Simulation summary

α-cristobalite SiO2(101) with 4.9 F per nm², etch step (*O)SiF3 + COF2(g) → *OCOF + SiF4(g) (COF2 breaking the last Si-O back bond; once the site has reacted with 2 HF), 1.63 nm² cell by transition-state theory on rev-vdW-DF2//r2SCAN+rVV10 (remark: r2SCAN+rVV10 missed its lab check on barriers) → log10 reaction rate (s⁻¹ per free site, from gas, 1 Torr, 25 °C) -30.3, log10 reaction rate (s⁻¹ per free site, from gas, 1 Torr, 250 °C) -17.5, log10 reaction rate (s⁻¹ per free site, from gas, 1 Torr, 600 °C) -10.5, log₁₀[k(25 °C)/s⁻¹] for reaction from the adsorbed complex -24.8, log₁₀[k(250 °C)/s⁻¹] for reaction from the adsorbed complex -9.9, log₁₀[k(600 °C)/s⁻¹] for reaction from the adsorbed complex -2.0
Si(100)-(2×1):Cl with one Cl on each dimer atom, etch step (*Ge)(*Si)SiCl2 + Cl2(g) → (*Si)SiCl3 + *GeCl (Cl2 breaking the Si-Ge back bond; once the site has reacted with 1 Cl2; Ge in place of one of the site's Si neighbours), simulation cell with a 1.18 nm² cross-section parallel to the surface by transition-state theory on ωB97M-V//r2SCAN+rVV10 (remark: r2SCAN+rVV10 missed its lab check on barriers; a lower path may exist; includes the strain of a crowded layer) → log10 of the rate per empty site in s⁻¹ for gas-phase reactant at 1 Torr crossing the barrier at 25 °C -5.0, log10 of the rate per empty site in s⁻¹ for gas-phase reactant at 1 Torr crossing the barrier at 250 °C -1.8, log10 of the rate per empty site in s⁻¹ for gas-phase reactant at 1 Torr crossing the barrier at 600 °C 0.0, log10 of the rate coefficient in s⁻¹ for crossing the activation barrier from the adsorbed state, 25 °C 1.1, log10 of the rate coefficient in s⁻¹ for crossing the activation barrier from the adsorbed state, 250 °C 5.6